First-principles data

## H/Si(110) at a coverage of one H on every top-layer Si atom, etch step Br2(g) → Br (held as an anion, near the surface but with no covalent bond to it) + Br (on the site's own Si and its neighbour Si), with the surface's Si-Si (the named bond) parted (the first reaction of Br2 near the Si-Si chain bond of (*Si)(*SiH)SiBr2; once the site has reacted with 1 HBr), in-plane cell area of 1.25 nm²
r2SCAN+rVV10 results
change in the cell's outward dipole (at the transition state, from the surface before the step): -0.38 e Å
change in the cell's outward dipole (with the products adsorbed, from the surface before the step): -0.59 e Å